Simulation summary

* TlPd₄Sb₂As in Imm2: r2SCAN nearest neighbours (Pd–As) 2.50 Å, nearest neighbours (Pd–Sb) 2.70 Å, nearest neighbours (Pd–Tl) 2.89 Å
* C₈H₁₆N₂O₆S in C2/c: r2SCAN+rVV10 nearest neighbours (H–O) 0.98 Å, nearest neighbours (H–N) 1.04 Å, nearest neighbours (C–H) 1.08 Å, nearest neighbours (C–O) 1.26 Å, nearest neighbours (C–C) 1.38 Å, nearest neighbours (C–S) 1.72 Å
* TaMnB2 in Pnma: r2SCAN nearest neighbours (B–B) 1.81 Å, nearest neighbours (Mn–B) 2.09 Å, nearest neighbours (Ta–B) 2.41 Å
* PtPdRhNi in I-4m2: r2SCAN nearest neighbours (Ni–Rh) 2.69 Å, nearest neighbours (Pd–Pt) 2.69 Å